Simulation summary

B2GP-PLYP-D3(BJ)//ωB97X-D3(BJ) gives the gas-phase dissociative ionization e⁻ + ZnCl2(OMe2) → ZnCl2⁺ + Me2O + 2 e⁻ (remark: not checked against measurements) a 0 K thermochemical limit for the reaction of 12.47 eV.

ωB97M-V//ωB97X-D3(BJ) predicts that the gas-phase dissociative ionization e⁻ + SiH(OEt)2 → SiH(OEt)⁺ + OEt + 2 e⁻ (remark: not checked against measurements; a structure keeps a stray imaginary mode) has a 0 K thermochemical limit for the reaction of 11.41 eV.

B2GP-PLYP-D3(BJ)//ωB97X-D3(BJ) predicts that the gas-phase dissociative ionization e⁻ + SnH(OMe)2 → SnH(OMe)⁺ + OCH3 + 2 e⁻ (remark: not checked against measurements) has a 0 K thermochemical limit for the reaction of 10.29 eV.

r2SCAN-D4//ωB97X-D3(BJ) gives the reaction C2F5Cl(g) + e⁻ → CF2ClCF2⁻(g, weakly bound fragment complex) + F(g) (parent molecule: chloropentafluoroethane) (remark: not checked against measurements) a 0 K thermochemical limit for the reaction of 2.93 eV.

r2SCAN-D4//ωB97X-D3(BJ) predicts that the electron-induced fragmentation of a free B(NH3) molecule into a singly charged boron cation, neutral NH3 and 2 outgoing electrons (remark: not checked against measurements; the neutral has a lower form) has a 0 K thermochemical limit for the reaction of 9.50 eV.

PBE0-D3(BJ)//ωB97X-D3(BJ) predicts that the gas-phase dissociative ionization e⁻ + Zr(OMe)4(NH3) → Zr(OMe)3(NH3)⁺ + OCH3 + 2 e⁻ (remark: not checked against measurements) has a 0 K thermochemical limit for the reaction of 8.91 eV.

PBE0-D3(BJ)//ωB97X-D3(BJ) predicts that the reaction MoCl5(SH)(g) + e⁻ → MoCl5(g) + SH⁻(g) (remark: not checked against measurements) has a 0 K thermochemical limit for the reaction of -1.44 eV.

CCSD(T)//ωB97X-D3(BJ) gives the gas-phase DI channel e⁻ + BClBr → 2e⁻ + BCl⁺ + Br (remark: not checked against measurements) a 0 K thermochemical limit for the reaction of 12.51 eV.

CCSD(T)//ωB97X-D3(BJ) gives the gas-phase dissociative electron attachment e⁻ + SiMe2F2 → SiMeF2 + CH3⁻ (remark: not checked against measurements) a 0 K thermochemical limit for the reaction of 4.13 eV.

r2SCAN-D4//ωB97X-D3(BJ) gives the gas-phase dissociative ionization e⁻ + BF3(SMe2) → BF3 + Me2S⁺ + 2 e⁻ (remark: not checked against measurements) a 0 K thermochemical limit for the reaction of 8.89 eV.

r2SCAN-D4//ωB97X-D3(BJ) gives the gas-phase dissociative electron attachment e⁻ + SiH3Ph → SiH2Ph⁻ + H (remark: not checked against measurements) a 0 K thermochemical limit for the reaction of 2.23 eV.

r2SCAN-D4//ωB97X-D3(BJ) predicts that the gas-phase ion-pair formation e⁻ + Ti(C5Me5)(OMe)2 → Ti(OMe)2⁺ + C5Me5⁻ + e⁻ (remark: not checked against measurements) has a 0 K thermochemical limit for the reaction of 8.96 eV.